First-principles data

An ultrathin sheet of PdNb₂Se₃S₃ was studied in DFT (r2SCAN) (remark: doubtful: it includes the strain energy of another functional's geometry), where its ΔE_mix vs. isostructural 2D PdNb₂S₆ and 2D PdNb₂Se₆ equals -1.691 meV per atom.